compound & symmetry & case & theory & remark & result \\
\hline
dissociation of Ti(cyclo[CCHCHCHCH])Cl₃* into TiCl₃* and cyclo[CCHCHCHCH]* on N/Ti-terminated TiN(100) & - & - & harmonic transition-state theory on optB88-vdW//rev-vdW-DF2 & the same calculation in rev-vdW-DF2 missed its lab check on barriers; close to its periodic image, so may depend on the cell's size & log10 of the forward rate constant in s⁻¹ (200 °C) -9.6; log10 of the forward rate constant in s⁻¹ (300 °C) -5.6; log10 of the forward rate constant in s⁻¹ (400 °C) -2.8; log10 of the backward rate constant in s⁻¹ (300 °C, per site at unit coverages) 7.4 \\
hydrogenated amorphous silicon nitride (SiN:H) with 20% H (modelled as Si44N62H26) & - & one H2O molecule, at one cell's lowest site, centred 2.13 Å from the nearest atom of the undisturbed glass, closest contact H to N 1.90 Å, at rest & r2SCAN+rVV10 & the glass is a bond-switching model; for the intact gas, which may also react with the glass & harmonic wavenumber of the guest with the glass held still (7th highest mode) 190 cm-1; harmonic wavenumber of the guest with the glass held still (8th highest mode) 140 cm-1; harmonic wavenumber of the guest with the glass held still (9th highest mode) 90 cm-1 \\
alpha-Al2O3 & R-3c & interstitial Au, net spin 0 μB at charge +1 and 1 μB at charge 0, in a metastable form at charge +1 & HISS & one charge is never the lowest (negative U); this method missed its lab check & transition level above valence band (+1/0) 6.46 eV; transition level below conduction band (+1/0) 2.98 eV \\
pristine Ru(0001) & - & surface Ru atom (bonded to 9 Ru, and to C and Si of the adsorbate; 0.1 Å above the adsorbate-free surface's top heavy atom) beside reacted SiMe3Cl (split into C3H9Si (on Ru) and Cl (on Ru)), adsorbed at a surface density of 0.99 × 10¹⁴ per cm² & r2SCAN on r2SCAN+rVV10 geometries & other products may be lower & Bader charge of Ru (ground state) 0.01 e; Bader charge of Ru (with the core hole, counting its charge) -0.26 e \\